First-principles data

Compound; Symmetry; Case; Method; Remark; Result
MoSi2; I4/mmm; C11b structure, under a constant hydrostatic pressure of 4 GPa, in shear on (110) along [1-11], other stresses relaxed, stress and strain counted from the hydrostatic state; r2SCAN; -; "volume change (at 1.4% shear strain) 0.0 %; volume change (at 3.5% shear strain) 0.1 %; volume change (at 7% shear strain) 0.3 %; volume change (at 10.5% shear strain) 0.6 %; volume change (at 14% shear strain) 1.1 %; volume change (at 17.5% shear strain) 1.7 %"
Si0.5Ge0.5(100)-(2×1), with one Cl on each dimer atom; -; reaction Cl* + Si2H6 → H* + SiH2(SiH3)Cl, 1.22 nm² cell, gas at 10 Pa; transition-state theory on ωB97M-V//r2SCAN+rVV10; "r2SCAN+rVV10 missed its lab check on sticking probabilities; a lower path may exist; a lower, reacted state exists; one random arrangement of the alloy"; "Arrhenius activation energy of the reaction from the adsorbed state (250 °C) 1.49 eV; log10 of the rate constant of the reaction from the adsorbed state in s⁻¹ (250 °C) -3.3; log10 of the reverse rate constant in s⁻¹ (250 °C) -2.7; log10 of the reaction probability per collision (250 °C) -16.4"
PtAl; No. 198; free-standing [111] nanowire (d = 1.46 nm), 98 atoms per repeat, as Al49Pt49; r2SCAN; -; "mean change in bond length on relaxing from the ideal cut -1.0 %; largest distance between nuclei across the wire 13.5 Å"
dissociation of adsorbed CCCC into 2 adsorbed C2 on the Si-terminated CoSi₂(111) surface; -; -; rev-vdW-DF2; "this method missed its lab check; the surface itself rearranges"; activation barrier from the adsorbed reactant 0.71 eV
TiH₂F⁻(g) → TiHF(g) + H⁻(g); -; -; ωB97M-V//ωB97X-D3(BJ); not checked against measurements; dissociation energy at 0 K 3.08 eV
Pt2ZrIn; Fm-3m; r2SCAN structure; PBEsol; the lattice has imaginary phonons at 295 K in one or more functionals; mean Fermi velocity 6.36 ×10⁵ m/s
non-crystalline In-Zn oxide of metal composition In:Zn = 2:1; -; "In atom (bonded to 5 O; 3.51 Å from the defect) at an O vacancy holding two H (charge +2; as one H on metal and a hydroxyl; the missing O was bonded to 4 In; nearest metals In at 2.1 Å, In at 2.2 Å, In at 2.7 Å, In at 3.1 Å and In at 3.5 Å)"; r2SCAN; "such values missed their lab check, which had only other elements; a learned potential made the glass"; "quadrupole coupling C_Q of ¹¹⁵In 335 MHz; field-gradient asymmetry η 0.78"
quartz-type germania; -; boron-for-germanium substitution; r2SCAN with HSE06 band edges + a polaron self-interaction correction; "such peaks were too low in GaN; this method missed its lab check on levels"; emission peak if radiative (electron capture at charge 0) 1.83 eV
In-Ga-Zn oxide (amorphous, 4:2:3 metal atomic ratio); -; "O atom (bonded to 2 In and 2 Zn; 2.51 Å from the defect) at interstitial H (charge +1; as a hydroxyl; nearest metals Ga at 2.4 Å, Zn at 2.5 Å, In at 2.5 Å, Zn at 2.7 Å and In at 2.7 Å)"; LAK on r2SCAN geometries; "such values missed their lab check; a learned potential made the glass"; quadrupole coupling C_Q of ¹⁷O -1.37 MHz
densified amorphous SiO₂ network; -; one CO molecule, at one cell's bottleneck, in a ring of 9 Si and 9 O atoms, centred 2.12 Å from the nearest atom of the undisturbed glass, closest contact C to O 2.38 Å; r2SCAN on r2SCAN+rVV10 geometries; "not checked against measurements; the glass is a bond-switching model"; "barrier to permeation (highest point of the easiest path through the glass, relative to the free gas) 2.23 eV; barrier to diffusion (highest point of the easiest path through the glass, relative to the lowest site) 1.96 eV"
MeSH adsorbed on bare RuAl(110); -; coverage 1.00 per nm², reacted: split into CH3S (on Ru) and H (on Ru), 1 S-H bond opened; vdW-DF2; "the same calculation in r2SCAN+rVV10 missed its lab check; other products may be lower"; reactive adsorption energy from the gas (negative if exothermic) -1.83 eV
gaseous GaMe2Cl⁺; -; doublet, cation of: chlorodimethylgallium; ωB97X-D3(BJ); -; "shortest Ga-C distance (center to ligand) 1.934 Å; longest Ga-C distance (center to ligand) 2.289 Å; Ga-Cl distance 2.065 Å; C-Ga-C angle 106 degrees; smallest C-Ga-Cl angle 102 degrees; largest C-Ga-Cl angle 152 degrees"
gallium dangling bond back-bonded to three nitrogen atoms near the interface of Al₂O₃ with the (0001) surface of Al₀.₂₅Ga₀.₇₅N; -; 0.9 Å into the Al0.25Ga0.75N from interface 1, the Ga face, (0001), of Al0.25Ga0.75N against Al2O3, total charge 0, reaction: Ga-H + H′2 → Ga-H′ + HH′; r2SCAN + transition-state theory with a kT/h prefactor; "one path at one site in one model; not checked against measurements"; "log10 of the zero-point-corrected forward rate per second (at 125 °C) -0.5; log10 of the zero-point-corrected forward rate per second (at 400 °C) 5.2; log10 of the zero-point-corrected reverse rate per second (at 125 °C) -5.2; log10 of the zero-point-corrected reverse rate per second (at 400 °C) 2.4"
non-crystalline In-Zn oxide of metal composition In:Zn = 1:3; -; "O atom (bonded to 3 In and 1 Zn; 3.65 Å from the defect) at an O vacancy (charge 0; the missing O was bonded to 1 In and 3 Zn; nearest metals Zn at 1.8 Å, Zn at 1.8 Å, Zn at 1.8 Å, In at 2.2 Å and Zn at 3.1 Å)"; r2SCAN; "not checked against measurements; a learned potential made the glass; includes a lasting rearrangement of the glass; with the core hole its sign may differ"; "initial-state O 1s binding-energy shift (relative to its element's mean in the defect-free film) -0.43 eV; initial-state O 1s binding-energy shift (relative to the same atom without the defect) -0.07 eV"
rutile-type iridium dioxide; -; (101) top surface, current in that plane and perpendicular to [010], single crystal with fully diffuse surfaces; r2SCAN + a Boltzmann size-effect model; "not checked against measurements; its bulk resistivity comes from a calculation that missed its lab check"; "square-wire resistivity at 295 K (5 nm wide) 36.6 μΩ cm; square-wire resistivity at 295 K (10 nm wide) 22.5 μΩ cm; square-wire resistivity at 295 K (20 nm wide) 15.4 μΩ cm"
clean Si(100)-p(2×2) surface with asymmetric dimers; -; N atom (bonded to 2 H and C, and to Si of the surface) of intact adsorbed aniline, coverage 0.85 per nm²; r2SCAN ΔSCF on r2SCAN+rVV10 geometries; -; core-level N 1s binding energy (from the vacuum level of the adsorbate-free surface, calibrated to one measured line) 406.58 eV